Calculated properties

The (11-20) surface of Ga3Al2P4Sb (R3m) (3.9 Å film) was studied in LDA, where its electron affinity equals 3.88 eV. NbCuAl (I4mm) was studied in HSE06, where its computed band gap equals 0.00 eV. Ag2 Ca1 Sn1 (Pmmn) was studied in PBEsol, where its unit-cell edge length a equals 4.885 Å, its lattice constant b equals 6.604 Å and its cell parameter along the c axis equals 5.241 Å. Within r2SCAN, a neutral tantalum-on-aluminum antisite defect (Ta_Al) (12-fold site) in Al5 Co1 Ta1 (P4/mmm) (vs. pure elements, 28 atoms/cell) is found to have an energy of formation of -0.21 eV. Within HSE06, the (11-20) surface of Ti2ZrMoC4 (R3m) (7.8 Å film) is found to have a N(E) within ~0.2 eV of E_F of 0.244 states/eV per atom. Pb1 Pt12 Sn3 (Im-3m) was studied in r2SCAN, where its density equals 18.19 g cm⁻³, its mean nearest-neighbour distance equals 2.836 Å, its unit-cell edge length a equals 8.094 Å, its average nearest-neighbor distance around Sn (CN = 12) equals 2.852 Å and its average nearest-neighbor distance around Pb (CN = 12) equals 2.891 Å. A tantalum substitutional on tin (Ta_Sn) in As4 Cd2 Si1 Sn1 (I-4) (1/4 substitution) was studied in PBEsol, where its net magnetic moment of the simulation cell (spin only) equals 0.926 μ_B and its largest local magnetic moment (spin contribution) equals 0.494 μ_B. The (010) face of Co1 Sn1 Ti1 (Pnma) (thickness t = 8.1 Å) was studied in HSE06 (remark: doubtful: it includes the strain energy of another functional's geometry), where its γ_surf equals 1.85 J/m².